LiLa2RuO6 in #14, 300 K by r²SCAN → cutoff frequency for 50% of the phonon heat transport 46 cm^-1, cutoff frequency for 90% of the phonon heat transport 116 cm^-1
YCu3O2(SeO3)2Cl in #59, 300 K by r²SCAN → cutoff frequency for 50% of the phonon heat transport 122 cm^-1, cutoff frequency for 90% of the phonon heat transport 333 cm^-1
K2NiF4-type Ca2SiO4, 600 K by r²SCAN → cutoff frequency for 50% of the phonon heat transport 139 cm^-1, cutoff frequency for 90% of the phonon heat transport 504 cm^-1
monoclinic PrNbO4, 600 K by r²SCAN → cutoff frequency for 50% of the phonon heat transport 72 cm^-1, cutoff frequency for 90% of the phonon heat transport 374 cm^-1
CsCuO in Cmcm, at 300 K by r²SCAN+rVV10 → cutoff frequency for 50% of the phonon heat transport 37 cm^-1, cutoff frequency for 90% of the phonon heat transport 219 cm^-1
delafossite AgCrO2 in #166, 600 K by r²SCAN+U → cutoff frequency for 50% of the phonon heat transport 148 cm^-1, cutoff frequency for 90% of the phonon heat transport 327 cm^-1
WC-type MoC, 300 K by r²SCAN → cutoff frequency for 50% of the phonon heat transport 165 cm^-1, cutoff frequency for 90% of the phonon heat transport 243 cm^-1
RuIrF6 in #149, 300 K by r²SCAN → cutoff frequency for 50% of the phonon heat transport 64 cm^-1, cutoff frequency for 90% of the phonon heat transport 120 cm^-1
BiSb3Te6 in #8, 300 K by r²SCAN+rVV10 → cutoff frequency for 50% of the phonon heat transport 25 cm^-1, cutoff frequency for 90% of the phonon heat transport 83 cm^-1
Tm2MgSe4 in #227, 600 K by r²SCAN+rVV10 → cutoff frequency for 50% of the phonon heat transport 28 cm^-1, cutoff frequency for 90% of the phonon heat transport 76 cm^-1
NaHoP2O7 in #14, 300 K by r²SCAN → cutoff frequency for 50% of the phonon heat transport 46 cm^-1, cutoff frequency for 90% of the phonon heat transport 220 cm^-1
Na3BeAlSi2O8 in P21212, at 600 K by r²SCAN → cutoff frequency for 50% of the phonon heat transport 62 cm^-1, cutoff frequency for 90% of the phonon heat transport 392 cm^-1